Calculated properties

Dissolved Na in Ni2Si in Pnma (rich limits set by the pure elements or spontaneous vacancies, ignoring other compounds) was studied in RPBE on r2SCAN geometries (remark: the same calculation in r2SCAN missed its lab check), where its equilibrium activation energy Q for diffusion via Ni vacancies in the Ni-rich limit, measured from its lowest-energy site equals 3.40 eV and its Q (V_Ni mechanism, equilibrium, Si-rich, from the most stable site) equals 1.41 eV.